According to r²SCAN+rVV10, amorphous Sn50Ga40Mg10 oxide (remark: a learned potential made the glass) has a density ρ of 5.934 g/cc, an elastic modulus of 131.801 GPa, a mean cationic coordination number ⟨CN⟩ of 5.377, a mean nearest-neighbour bond distance of 2.007 angstrom and an energy of formation from the elements of -1.943 eV per atom.
According to r2SCAN, amorphous Ta60Si20N20 (remark: a learned potential made the glass; some cells are partly ordered; this method failed its lab check) has a total thermal conductivity κ_tot at room temperature of 3.73 W m-1 K-1, a ke (T = 300 K) of 3.31 W m-1 K-1 and a phonon contribution to the thermal conductivity at room temperature of 0.42 W m-1 K-1.